Calculated properties

compound, case, theory, calculated smallest direct gap [eV], strain energy Es [meV/atom], avg. in-plane stress (+ = tension) [GPa], experimental value
HP-bismuth oxide, -0.8% biaxial strain in the (10-10) plane, DFT-HSE06, 2.708, 0.597, -0.692, "unstrained Bi2O3 (β, tetragonal, P-421c): band gap = 2.58 eV"